First-principles data

crystal, space group, method, remark, energy of mixing from NbSeS and NbTeS in the R3m structure [meV/atom]
Nb2TeSeS2, #6, r2SCAN+D3(BJ), doubtful: it includes the strain energy of another functional's geometry, -7.049